Calculated properties

Formula & System & Theory & Remark & Result \\
\hline
conversion of *cyclo[C(CH2CH3)(O)CHCHCHCH] to *EtCp and *O on the (100) facet of Ir & - & rev-vdW-DF2 & this method missed its lab check & forward activation barrier from the adsorbed reactant 0.59 eV \\
elementary step WO(C2H5)F3* + * → WO(C2H4)F3* + H* on W(110) & - & r2SCAN+rVV10//rev-vdW-DF2 & the same calculation in rev-vdW-DF2 missed its lab check & forward activation barrier from the adsorbed reactant 0.86 eV \\
decomposition of chemisorbed or physisorbed CH3CH2CH2 to surface-bound CH3CHCH2 and H on Co/Si-terminated CoSi2(110) & - & optB88-vdW//rev-vdW-DF2 & the same calculation in rev-vdW-DF2 missed its lab check & forward activation barrier from the adsorbed reactant 0.84 eV \\
SiH2Cl2(a) → SiH2Cl(a) + Cl(a) on Si-terminated t-WSi2(112) predosed to a coverage of 18.5 W atoms/nm² & 1.24 nm² cell & r2SCAN+rVV10//rev-vdW-DF2 & the same calculation in rev-vdW-DF2 missed its lab check on clean surfaces' barriers; the surface itself rearranges; an adsorbed state may be short-lived; it may split as it lands; the layer is metastable; only an estimate, as no saddle converged; further bonds break past the saddle & forward activation barrier from the adsorbed reactant 0.01 eV \\
RuH2(PF3)4* → RuH2(PF3)3* + PF3* on Al-terminated RuAl(100) with 1.9 CH3CH(CH2)CH3 nm⁻² preadsorbed & 1.61 nm² cell & r2SCAN+rVV10//rev-vdW-DF2 & the same calculation in rev-vdW-DF2 missed its lab check on clean surfaces' barriers; an adsorbed state may be short-lived; further bonds break past the saddle & forward activation barrier from the adsorbed reactant 0.84 eV \\
reaction Rh(EtCp)(cod)* → Rh(EtCp)* + cod* on Rh(211) precovered with 11.2 H per nm² & 1.78 nm² cell, cod: 1,5-cyclooctadiene & optB88-vdW//rev-vdW-DF2 & the same calculation in rev-vdW-DF2 missed its lab check on clean surfaces' barriers; an adsorbate's ring lies on the surface, and has nearly left its metal; the barrier may be too high, as the path starts above the reactants' lowest state; a lower path, on which other bonds change too, may exist; DFT didn't follow the whole path & forward activation barrier from the adsorbed reactant 1.62 eV \\
cleavage of HCOOH* into CHOH* and O* on the (0001) face of ruthenium predosed with 3.1 Me-amd per square nanometre & 1.59 nm² cell, Me-amd: N,N'-dimethylacetamidinate & r2SCAN+rVV10//rev-vdW-DF2 & the same calculation in rev-vdW-DF2 missed its lab check on clean surfaces' barriers & forward activation barrier from the adsorbed reactant 0.80 eV; transition-state energy referenced to the vapour-phase reactant 0.22 eV \\
the reaction HCHO* → HCO* + H* on Mo(110) precovered with 2.7 CH2CHCH2 per nm² & 1.12 nm² cell & rev-vdW-DF2 & this method missed its lab check on clean surfaces' barriers & forward activation barrier from the adsorbed reactant 0.46 eV; activation energy of the reverse reaction from the separately adsorbed products 1.08 eV; ΔE_TS relative to the clean surface (gas-phase reference for both) 0.24 eV \\
decomposition of SiHCl3* to SiHCl2* + Cl* over Ni/Si-terminated NiSi(111) in the presence of coadsorbed PF3 (2.6 nm⁻²) & 1.16 nm² cell & rev-vdW-DF2 & this method missed its lab check on clean surfaces' barriers; the layer rearranges into a higher form than its reference, and a lower one may exist; the saddle is mainly another motion than the bond's breaking & forward activation barrier from the adsorbed reactant 0.66 eV; activation energy of the reverse reaction from the separately adsorbed products 2.03 eV; transition-state energy referenced to the vapour-phase reactant 0.30 eV \\
ZrF* → Zr* + F* on D0₂₃-ZrAl3(110), Al termination & - & r2SCAN+rVV10//rev-vdW-DF2 & the same calculation in rev-vdW-DF2 missed its lab check & forward activation barrier from the adsorbed reactant 1.47 eV \\
the reaction H2* → 2 H* on Al-terminated Al3Ta(110) precovered with 2.9 I per nm² & 1.4 nm² cell & r2SCAN+rVV10//rev-vdW-DF2 & the same calculation in rev-vdW-DF2 missed its lab check on clean surfaces' barriers; the saddle is mainly another motion than the bond's breaking & forward activation barrier from the adsorbed reactant 0.73 eV; activation energy of the reverse reaction from the separately adsorbed products 1.36 eV; transition-state energy referenced to the vapour-phase reactant 0.68 eV \\
elementary step Hf(CH3)* → Hf(CH2)* + H* on the Si-terminated (210) surface of HfSi (cell with b < c < a) & - & optB88-vdW//rev-vdW-DF2 & the same calculation in rev-vdW-DF2 missed its lab check & forward activation barrier from the adsorbed reactant 1.06 eV \\
SiH3N(CH3)2* dissociation to SiH2N(CH3)2* + H* on the (10-12) face of Si-terminated NbSi2 carrying 3.9 CH3O per nm² & 1.53 nm² cell & rev-vdW-DF2 & this method missed its lab check on clean surfaces' barriers; an adsorbed state may be short-lived; the layer rearranges into a higher form than its reference, and a lower one may exist & forward activation barrier from the adsorbed reactant 0.13 eV \\
the reaction CCCHCC* → CCHCC* + C* on Al/Cu-terminated θ-CuAl2(101) & - & r2SCAN+rVV10//rev-vdW-DF2 & the same calculation in rev-vdW-DF2 missed its lab check; the saddle has no imaginary mode on a rigid slab; the barrier may be too low, as DFT didn't follow the whole path & forward activation barrier from the adsorbed reactant 1.88 eV \\
reaction Pt(CH3)3(Cp)* → Pt(CH3)2(Cp)* + CH3* on Si-terminated PtSi(011) (axes b < a < c) precovered with 15.8 Si per nm² & 1.58 nm² cell & RPBE//rev-vdW-DF2 & the surface itself rearranges; the search may have missed a lower arrangement of the layer; the reactant is unbound in this method, so this means little & forward activation barrier from the adsorbed reactant 0.60 eV \\
fragmentation Ta(CH3O)5(NH3)(a) → Ta(CH3O)4(NH3)(a) + CH3O(a) on (10-11)-oriented ε-TaN with nitrogen termination & - & rev-vdW-DF2 & this method missed its lab check; the barrier may be too low, as DFT didn't follow the whole path & forward activation barrier from the adsorbed reactant 0.02 eV \\
dissociation of adsorbed Al(CH3)2Cl into adsorbed Al(CH3)2 and Cl on Al/Co-terminated CoAl(110) with 14.3 preadsorbed Al atoms per nm² & 0.91 nm² cell & optB88-vdW//rev-vdW-DF2 & the same calculation in rev-vdW-DF2 missed its lab check on clean surfaces' barriers; it may split as it lands; further bonds break past the saddle & forward activation barrier from the adsorbed reactant 0.24 eV \\
Al(CH3)2F* fragmentation step giving Al(CH3)F* + CH3* on an Pt(111) slab & - & RPBE//rev-vdW-DF2 & a bond is so stretched that an adsorbate may be little more than its pieces; further bonds break past the saddle & forward activation barrier from the adsorbed reactant 0.05 eV \\
reaction AlH(acac)* → Al(acac)* + H* on Al-terminated Ni2Al3(10-11) & acac: acetylacetonate & rev-vdW-DF2 & this method missed its lab check; an earlier saddle may be higher & forward activation barrier from the adsorbed reactant 0.59 eV \\
reaction AlH3(N(CH3)3)* → AlH2(N(CH3)3)* + H* on Al/Ni-terminated NiAl(110) precovered with 3.7 (Cp) per nm² & 1.64 nm² cell & r2SCAN+rVV10//rev-vdW-DF2 & the same calculation in rev-vdW-DF2 missed its lab check on clean surfaces' barriers; the layer rearranges into a higher form than its reference, and a lower one may exist & forward activation barrier from the adsorbed reactant 0.09 eV; transition-state energy referenced to the vapour-phase reactant -1.13 eV \\
reaction H2* → 2 H* on Ru/Si-terminated CsCl-type RuSi(110) precovered with 6.2 P per nm² & 0.97 nm² cell & rev-vdW-DF2 & this method missed its lab check on clean surfaces' barriers & forward activation barrier from the adsorbed reactant 0.71 eV; activation energy of the reverse reaction from the separately adsorbed products 0.75 eV; transition-state energy referenced to the vapour-phase reactant 0.62 eV \\
surface Si3H8 splitting into SiH3SiH2 and SiH3, all adsorbed, on Co/Si-terminated CoSi(100) precovered with 3.4 CH2CHCH2 per nm² & 1.17 nm² cell & optB88-vdW//rev-vdW-DF2 & the same calculation in rev-vdW-DF2 missed its lab check on clean surfaces' barriers; the layer rearranges into a higher form than its reference, and a lower one may exist; it may split as it lands; the barrier may be far too high, as the path may not begin at the reactant's lowest pose; a lower path, on which other bonds change too, may exist & forward activation barrier from the adsorbed reactant 2.42 eV \\
the reaction CO* → C* + O* on Si-terminated TaSi2(10-12) precovered with 5.9 O per nm² & 1.53 nm² cell & rev-vdW-DF2 & this method missed its lab check on clean surfaces' barriers; the surface itself rearranges; the barrier may be too high, as the path starts above the reactants' lowest state & forward activation barrier from the adsorbed reactant 1.35 eV; activation energy of the reverse reaction from the separately adsorbed products 2.89 eV \\
dissociation of adsorbed Hf(N(CH3)2)2(Cp) into adsorbed Hf(N(CH3)2)2 and adsorbed Cp on Hf/N-terminated HfN(100) & - & rev-vdW-DF2 & this method missed its lab check; the barrier may be too low, as DFT didn't follow the whole path; a much lower path may exist; DFT didn't follow the whole path & forward activation barrier from the adsorbed reactant 1.21 eV \\
reaction CH2C* → CH2* + C* on Al/Cu-terminated η2-CuAl(001) (axes b < c < a) & - & rev-vdW-DF2 & this method missed its lab check & forward activation barrier from the adsorbed reactant 1.95 eV \\
the reaction SiH3CH3* → CH3* + SiH3* on Si-terminated tetragonal MoSi2(112) precovered with 1.8 C6H6 per nm² & 1.65 nm² cell & rev-vdW-DF2 & this method missed its lab check on clean surfaces' barriers & forward activation barrier from the adsorbed reactant 1.62 eV; transition-state energy referenced to the vapour-phase reactant 1.20 eV \\
reaction Ni(tmeda)Cl* → Ni(tmeda)* + Cl* on Ni(111) & tmeda: tetramethylethylenediamine & r2SCAN+rVV10//rev-vdW-DF2 & the same calculation in rev-vdW-DF2 missed its lab check & forward activation barrier from the adsorbed reactant 0.09 eV \\
SiFN(CH3)2* → N(CH3)2* + SiF* on Si/Ti-terminated Ti5Si3(0001) & - & RPBE//rev-vdW-DF2 & the program warned about an electronic state & forward activation barrier from the adsorbed reactant 1.36 eV \\
Si(CH3)3* fragmentation step giving Si(CH3)2* + CH3* on an Co(0001) slab & - & RPBE//rev-vdW-DF2 & - & forward activation barrier from the adsorbed reactant 0.61 eV \\
reaction Si2H6* → 2 SiH3* on Si-terminated C54-TiSi2(111) precovered with 5.9 I per nm² & 1.36 nm² cell & r2SCAN+rVV10//rev-vdW-DF2 & the same calculation in rev-vdW-DF2 missed its lab check on clean surfaces' barriers; the layer has a lower arrangement that the search missed; the saddle has no imaginary mode on a rigid slab; the surface itself rearranges; the layer rearranges into a higher form than its reference, and a lower one may exist & forward activation barrier from the adsorbed reactant 1.24 eV; transition-state energy referenced to the vapour-phase reactant 0.91 eV \\
reaction SiH3Cl* → SiH3* + Cl* on Si-terminated IrSi(011) (axes b < a < c) precovered with 4.4 PF3 per nm² & 1.57 nm² cell & optB88-vdW//rev-vdW-DF2 & the same calculation in rev-vdW-DF2 missed its lab check on clean surfaces' barriers; only an estimate, as no saddle converged & forward activation barrier from the adsorbed reactant 0.73 eV; transition-state energy referenced to the vapour-phase reactant 0.33 eV \\